DFT results

| Formula | Space group | Method | Computed energy gap [eV] |
|---|---|---|---|
| Ta5Fe | #12 | hybrid DFT (HSE06) | 0.00 |